Calculated properties

When O vacancy with added H near the amorphous HfO<sub>2</sub>/amorphous Al<sub>2</sub>O<sub>3</sub> interface (d<sub>int</sub> = 0.1 Å (in a-Al<sub>2</sub>O<sub>3</sub>, from interface #1)) is calculated with r2SCAN (remark: one site in one model; the passivant doesn't stay bonded at the defect; the defect moves or rebonds away from this site; its depth differs with its charge; this method missed its lab check), the d(O-H), q = +3 is 0.996 Å, the ν̃_harm(O-H), charge state +3 is 3117 cm⁻¹, the anharmonic O–H stretching frequency, charge state +3 is 2756 cm⁻¹, the harmonic O–²H stretching frequency, charge state +3 is 2269 cm⁻¹ and the anharmonic O–D stretching-mode wavenumber (q = +3) is 2082 cm⁻¹.
When an F atom (in F4H3N2W; bonded to W) of the adsorbed product of the step O-WF5* + N2H4 → O-WF4(NHNH2)* + HF (earlier: WF6 binds at O-H and loses F as HF) on low-cristobalite SiO<sub>2</sub> (101) facet terminated by single silanols at 4.9/nm² (areal coverage of 0.61 per square nanometer) is calculated with HSE06 ΔSCF on r2SCAN+rVV10 geometries (remark: its lab check passed, but had no case like this; the product may have lower forms; less sure, as electrons probably drifted into a level that the hole pulls down), the binding energy E<sub>b</sub> of the fluorine 1s level with respect to the vacuum level of the surface without adsorbates (calibrated to one measured line) is 691.23 eV.